DFT results

crystal & system & functional & remark & mean length of the bonds involved in the stretch [Å] \\
\hline
α-cristobalite SiO2(101) surface with 4.9 single silanol groups per nm² & band of the O-H stretch of weakly hydrogen-bonded OH bonded to Si (one mode per cell) at the reacting site after the step O-MoCl4* + H2S → O-MoCl3(SH)* + HCl (earlier: MoCl5 binds at O-H and loses Cl as HCl), slab model with a cell area of 1.6 nm² & DFT-PBEsol & the product may have lower forms & 0.985 \\
hydroxylated (-111) surface of monoclinic HfO2 with 2.3 terminal OH/nm² and 2.3 bridging OH/nm² & band of the Hf-O stretch of O bonded to two Hf (one mode per cell) at the reacting site after the step O-H* + O-HfCl3* → (O)2HfCl2* + HCl (earlier: HfCl4 binds at O-H and loses Cl as HCl), slab model with a cell area of 1.3 nm² & DFT-PBEsol & the product may have lower forms & 2.025 \\
otherwise H-terminated Ge(001)-2×1 & band of the antisymmetric B-H stretch of BH2 bonded to two Ge (one mode per cell) at the reacting site after the step B2H6(g) → BH3* + BH3(g) (at the two atoms of one dimer (bare Ge and bare Ge)), slab model with a cell area of 2.6 nm² & DFT-PBEsol & the product may have lower forms & 1.208 \\
hydroxylated bixbyite In2O3(111) surface with 3.4 bridging OH/nm² & band of the O-H stretch of weakly hydrogen-bonded OH bonded to three In (one mode per cell) at the reacting site after the step O-H* + HfCl4 → O-HfCl3* + HCl, slab model with a cell area of 1.8 nm² & rev-vdW-DF2 & the product may have lower forms & 0.983 \\
(2×1)-reconstructed Si(100) surface with each dimer capped by one NH2 and one H and all NH2 on the same side of the row & band of the Si-H stretch of SiH bonded to three Si (one mode per cell) at the reacting site after the step N-H* + Hf(NEtMe)4 → N-Hf(NEtMe)3* + HNEtMe, slab model with a cell area of 1.2 nm² & DFT-PBEsol & the product may have lower forms & 1.508 \\
amorphous InGaZnO4 with a surface OH density of 6.9 nm⁻² & band of the antisymmetric Mo-O stretch of O bonded to Mo (one mode per cell) at the reacting site before the step O-MoO2Cl* + H2O → O-MoO2(OH)* + HCl (earlier: MoO2Cl2 binds at O-H and loses Cl as HCl), slab model with a cell area of 1.2 nm² & DFT-PBEsol & one small patch, and a learned potential made the glass & 1.715 \\
Mo(110)-(2×1)-O with O in threefold hollows at half-monolayer coverage & band of the symmetric N-H stretch of NH2 bonded to Mo and N (one mode per cell) at the reacting site after the step N2H4 → NHNH2* + H* (N2H4 dissociates at a bond to H), slab model with a cell area of 1.1 nm² & DFT-PBEsol & the product may have lower forms & 1.033 \\
Ru(0001) + 1/4 ML O (hcp hollows, 2×2) & band of the antisymmetric N-C stretch of CH3 bonded to N (mixed with the rock of CH3 bonded to N; the lower in wavenumber of 2 such; 2 modes per cell) at the reacting site after the step Ti(NMe2)4 → Ti(NMe2)3* + NMe2*, slab model with a cell area of 1.0 nm² & DFT-PBEsol & the product may have lower forms & 1.459 \\